DFT results

At the rev-vdW-DF2//r²SCAN+rVV10 level, the reaction Mo(C6H6)2 → Mo(C6H6)* + C6H6 on amorphous WO3 with 4.1 OH per nm² (a model of tungsten's native oxide) (1.46 nm² cell) (remark: not checked against measurements; a structure isn't fully relaxed; may be too low, as electrons probably enter the slab's coarsely sampled conduction band; one patch of a glass that a learned potential made) shows a ΔE_rxn (separated reactants → separated products) of -0.24 eV.
At the rev-vdW-DF2 level, the step from cyclo[C(CH)CHCHCHCH]* and O* (initial state) to cyclo[C(C)CHCHCHCH]* and OH* (final state) on the Ru(0001) facet (remark: not checked against measurements) shows a reaction energy with each species adsorbed separately of 0.46 eV.
According to r²SCAN+rVV10, the reaction SiH4 → SiH3* + H* on a-HfO2 slab with 6.7 surface OH per nm² (lateral cell area: 1.19 nm²) (remark: not checked against measurements; one patch of a glass that a learned potential made; other bonds change too) has a ΔE, separated reactants → adsorbed products of 0.28 eV.
At the optB88-vdW//rev-vdW-DF2 level, the reaction HF* → F* + H* on Mo/N-terminated β-Mo2N(001) (remark: not checked against measurements) shows a reaction energy with each species adsorbed separately of -1.44 eV.